Calculated properties

initially unpassivated TiN(100) with oxygen adsorbed to an areal density of 11.2 atoms/nm², 0.71 nm² cell by rev-vdW-DF2//r2SCAN+rVV10 (remark: a rebuilt layer, which a real surface needn't reach; the slab may be too thin) => work function 5.71 eV, change in work function from the unmodified surface 2.52 eV
an adlayer of SiH on Mo(110), 1.12 nm² cell by rev-vdW-DF2 (remark: the surface itself rearranges) => work function (15.2 per nm²) 4.29 eV, mean Bader charge per adsorbate (15.2 per nm²) -0.11 e